DFT results

With r2SCAN+rVV10 with independent particles and r2SCAN+rVV10's gap, where absorption reaches 1 per μm, we obtain for ordered SnTe0.5Se1.5 (P-3m1, trigonal) (remark: by direct transitions alone, 0.53 eV above the indirect gap) a photon energy at which the absorption coefficient reaches 1 μm⁻¹ of 0.93 eV.
Calculations on thallium metaniobate (P4mm, tetragonal) with vdW-DF-cx yield an average volume per atom of 13.8 Å3/atom.
Calculations on LiCuAs (F-43m) with linear response in PBEsol yield a λep of 0.39.
With r2SCAN, we obtain for SrCa2C3S (P2_1/m, monoclinic) (treated as non-magnetic) a calculated minimum direct band gap of 0.75 eV.
With HSE06, we obtain for CsLuO2 (R32) a calculated minimum direct band gap of 4.57 eV.
With r2SCAN, we obtain for LiTlC4O4 (I-4) an average volume per atom of 14.3 Å3/atom.
With linear response in PBEsol, we obtain for PtTi3N2 (P6_3/mmc, hexagonal) a λep of 0.43.
With phonons alone in PBEsol, at 300 K, we obtain for Zr2Be3Si (P-6m2, hexagonal) an electronic mean free path ℓ at T = 300 K of 6.5 nm.
With r2SCAN with independent particles and HSE06's gap, at long wavelengths, we obtain for HgSnF6 (R-3) a zero-frequency birefringence at the independent-particle level of 0.012 and a zero-frequency IPA refractive index n(0) of 1.54.
With PBE, we obtain for W4Al (I4/m) an enthalpy of formation of 0.00 eV per atom.
With r2SCAN, we obtain for Heusler Fe2MnSi a ρ_calc of 7.49 g/cc, an energy relative to competing phases of 84 meV atom⁻¹, a cohesion energy of 4.49 eV per atom and a density of states at the Fermi energy of 0.58 per eV per atom.
Calculations on rock-salt TiC (Fm-3m) with r2SCAN+rVV10 yield a ρ_calc of 4.93 g/cc, an energy relative to competing phases of -53 meV atom⁻¹, a cohesion energy of 7.33 eV per atom and a density of states at the Fermi energy of 0.12 per eV per atom. Experiment gives TiC (Fm-3m) a density of 4.92 g/cm³ (cubic, theoretical) and a cohesive energy of 7.1 eV per atom (cubic, atomization energy from thermochemical data at 298 K).
Calculations on PaTc2 (I4_1/amd, tetragonal) with PET-OMat, quasi-harmonic to first order (on a structure that the potential relaxed and DFT didn't) yield a MLIP-predicted CLTE at T = 300 K, averaged over the three axes of 4.4 ppm/°C, an average linear CTE (300–1000 K, MLIP) of 4.5 ppm/°C, a MLIP-predicted mode-averaged Gruneisen parameter at T = 300 K of 1.15, a linear thermal expansion coefficient along the a axis at 300 K from a machine-learning potential of 3.1 ppm/°C, an αb (300 K, MLIP) of 3.1 ppm/°C and an αc (300 K, MLIP) of 6.9 ppm/°C.
Calculations on Sr4SnW2O12 (R-3, rhombohedral) with r2SCAN yield a high-frequency dielectric constant ε∞ (r2SCAN) of 4.17.
Calculations on ScSbO4 (Cmmm, orthorhombic) with r2SCAN yield an isotopically pure average lattice thermal conductivity at 300 K (r2SCAN, BTE) of 35.12 W/m·K, a four-phonon contribution to the total scattering rate of heat-carrying phonons at 300 K (BTE, r2SCAN) of 4 % and a lattice thermal conductivity enhancement on isotopic purification at 300 K (r2SCAN) of 0.6 %.
With r2SCAN, we obtain for Ba4AlSi3 (C2/m) an average volume per atom of 33.2 Å3/atom.
With r2SCAN, we obtain for ScTiAl6 (P4/mmm) an intrinsic resistivity at 300 K of 10.9 μΩ cm.
Calculations on ThRu2Al (Fm-3m, cubic) with r2SCAN yield a calculated band gap of 0.00 eV.
With r2SCAN, we obtain for Ga3AsP2 (Imm2, orthorhombic) an enthalpy of formation of -0.50 eV per atom.
With r2SCAN, we obtain for CaGd2Al2O7 (I4/mmm, tetragonal) an average volume per atom of 11.0 Å3/atom.
With r2SCAN, we obtain for Li3MgNpO6 (C2, monoclinic) a ρ_calc of 5.44 g/cc, an energy relative to competing phases of 62 meV atom⁻¹ and a cohesion energy of 5.09 eV per atom.
Calculations on YbCdGe (P-62m, hexagonal) with PBEsol, Reuss's bound at 300 K yield a Reuss lower bound on the bulk modulus at T = 300 K from GGA-PBEsol of 59 GPa.
Calculations on NaTlCl4 (P4/nbm, tetragonal) with r2SCAN yield a calculated band gap of 2.53 eV.
Calculations on ZnIn2SnN4 (I-4, tetragonal) with r2SCAN yield a total magnetic moment per atom of 0.00 μB per atom.
With G₀W₀@r2SCAN, we obtain for SrSn4Ta4O15 (P-3m1, trigonal) (gap: G0W0, wavelength: 285, thickness: 500) a calculated G0W0 band gap used for the scissor correction of the spectrum of 3.50 eV and a calculated G₀W₀ gap of 3.50 eV.
Calculations on ScTeCl (Pmmn, orthorhombic) with r2SCAN+D4 yield an enthalpy of formation of -1.88 eV per atom.
Calculations on NaBrCl2 (R-3m, rhombohedral) with r2SCAN yield a total magnetic moment per atom of 0.00 μB per atom.
Calculations on CsAuZn (P4/nmm) with r2SCAN yield an enthalpy of formation of -0.24 eV per atom.
Calculations on CaGeN2 (Pna2_1, orthorhombic) with r2SCAN yield a mh* along the heaviest direction of 8.36 m_0, a separation ΔE between the top valence band and the next lower band at the hole band edge of 0.01 eV, a minimum interband spacing to the next-higher band over near-edge electron states of 0.90 eV and a minimum VB1–VB2 splitting over states near the VBM of 0.00 eV.
Calculations on Na2TeO4 (Imma) with r2SCAN yield an εs of 8.6.
Calculations on K2MnSbCl (P4/nmm, tetragonal) with r2SCAN+rVV10 yield a ρ_calc of 3.19 g/cc, an energy relative to competing phases of 18 meV atom⁻¹ and a cohesion energy of 3.11 eV per atom.
With a learned potential, on a structure that the potential relaxed and DFT didn't, we obtain for MoBeGe (P6_3/mmc, hexagonal) an equilibrium volume V0 from ML force field relaxation only (no DFT relaxation) of 12.73 Å3/atom, a ΔEf with both energy and relaxation from an ML potential instead of DFT of 0.046 eV per atom and a MLP-predicted formation energy with respect to competing phases for a structure relaxed by the MLP only, without DFT of 287 meV atom⁻¹.